First-principles data

crystal & symmetry & case & functional & remark & result \\
\hline
Cu2TiSe3 & C2/m, No. 12 & selenium vacancy, site 4i at 0.42 0 0.64 & r²SCAN with HSE06 band edges & - & unpaired electrons (charge +2) 0.00; unpaired electrons (charge +1) 1; unpaired electrons (charge 0) 0.00; unpaired electrons (charge -1) 1 \\
C9H5CrNO4 & P21/c, No. 14 & oxygen vacancy, site 4e at 0.45 0.62 0.05 & r²SCAN+rVV10 with HSE06 band edges & - & unpaired electrons (charge +1) 1; unpaired electrons (charge 0) 0.00; unpaired electrons (charge -1) 1 \\
In3GaO6 & Ia-3 & interstitial In & r²SCAN with HSE06 band edges & - & unpaired electrons (charge +3) 0.00; unpaired electrons (charge +2) 1 \\
PdSe2O5 & C2/c, No. 15 & nitrogen-on-oxygen substitution, site 8f at 0.13 0.23 0.51 & r²SCAN+rVV10 with HSE06 band edges & - & unpaired electrons (charge 0) 1; unpaired electrons (charge -1) 0.00 \\
zircon-type lutetium orthovanadate & - & molybdenum-on-vanadium substitution & r²SCAN with HSE06 band edges & further charges may be stable & unpaired electrons (charge +1) 0.00; unpaired electrons (charge 0) 1 \\
tin(IV) iodate (Sn(IO3)4) & P-1, No. 2 & gallium-on-tin substitution & r²SCAN+rVV10 with HSE06 band edges & - & unpaired electrons (charge +2) 1; unpaired electrons (charge +1) 0.00; unpaired electrons (charge 0) 1; unpaired electrons (charge -1) 0.00 \\
Te4O9 & R-3 & N on O's site, site 18f at 0.03 0.77 0.55 & r²SCAN+rVV10 with HSE06 band edges & further charges may be stable & unpaired electrons (charge +3) 0.00; unpaired electrons (charge +2) 1; unpaired electrons (charge +1) 0.00; unpaired electrons (charge -1) 0.00 \\
diamond (carbon) & - & arsenic interstitial & r²SCAN with HSE06 band edges & - & unpaired electrons (charge +2) 1 \\